First-principles data

- Ca2Nb2O7 in P-31m: DFT (r2SCAN) static dielectric constant κ 6.2 [experimental value: Ca2Nb2O7 (P21): static permittivity 45 (298 K, approximate, at 50 MHz)]
- Ba6Ga2O8(O2) in I4/m: DFT (r2SCAN) ΔHf -2.55 eV/atom
- Ga2Mg2S3Te2 in P-3m1: Boltzmann equation in r2SCAN+rVV10 relative coherence contribution to the lattice thermal conductivity at 300 K (BTE, r2SCAN) 4.59 %, lattice thermal conductivity anisotropy ratio κ_max/κ_min at 300 K (BTE, r2SCAN) 6.74, lattice contribution to the thermal conductivity along the least conducting axis at 300 K, calculated by solving the BTE with the r²SCAN functional 0.78 W/(m K), r2SCAN BTE mode-averaged phonon linewidth normalized by frequency at 300 K 3.47 %, κl,avg (300 K, phonon BTE, r2SCAN) 3.75 W/(m K)
- ScSe3Y(1 0 1) slab in Pnma: r2SCAN+rVV10 surface formation energy 0.79 J m⁻²
- FeGa2Mn in P4/mmm: DFT (r2SCAN) mass density 7.74 g cm⁻³, ΔE vs. competing phases -2 meV/atom, cohesive energy per atom 3.58 eV/atom, electronic DOS g(EF) 0.44 per eV per atom
- Sc2GeTe4 in C2/m: r2SCAN+rVV10 bulk modulus K 43 GPa
- AgCdGaTe3 in I-42d, pair: Ag Cd: a learned potential lowest energy to swap two atoms with a machine-learned force field (MLFF-optimized cells, not reoptimized by DFT) 0.23 eV, MLIP energy of the most stable alternative ordering relative to the crystal (smallest cells, or any cell if clearly below the crystal, relaxed with the MLIP but not DFT) 11 meV/atom
- AlSb(20-23) slab in P63/mmc: r2SCAN+rVV10 surface formation energy 0.59 J m⁻²
- Y2CS in R-3m: a calculation of effective masses (r2SCAN on HSE06's structure, without spin-orbit coupling) electron DOS mass 0.57 m0, valence-band DOS effective mass 0.83 m0, mean hole effective mass mh* 0.49 m0, smallest vertical gap to the next band up among states near the conduction band edge 3.85 eV, electron effective mass in the lightest direction 0.17 m0, maximum directional electron effective mass 0.23 m0
- Rh3Pb2S2 in R-3m: r2SCAN+rVV10 ΔHf -0.47 eV/atom
- Nb5W3 in Im-3m: DFT (r2SCAN) bulk modulus K 222 GPa
- AsMg2N3 in Cmc21: DFT (r2SCAN) r2SCAN-BTE phonon thermal conductivity at 300 K, maximised over all directions 50.54 W/(m K)
- Cu5SnO4(BO3)2 in P21/c: r2SCAN+U (remark: without scattering by spins) orientation-averaged κph at 300 K with all elements monoisotopic (Boltzmann transport, r2SCAN with a Hubbard U correction) 4.01 W/(m K)
- KNb4O12Sr3 in Im-3m: DFT (r2SCAN) charge-current spin polarization Pj (majority spin positive) 0.00 %, min. plasma freq. over all directions 4.31 eV, maximum directional plasma frequency ωp,max 4.31 eV, resistivity scaling figure of merit ρ0 × λ 17.4 10⁻¹⁶ Ω m², ρ0λ along the optimal transport axis 17.4 10⁻¹⁶ Ω m², ρ0λ along the worst transport axis 17.4 10⁻¹⁶ Ω m²
- HfSbTe in C2/m: DFT (r2SCAN) ΔHf -0.71 eV/atom
- AgSn4 in Ccce: DFT (r2SCAN) bulk modulus K 56 GPa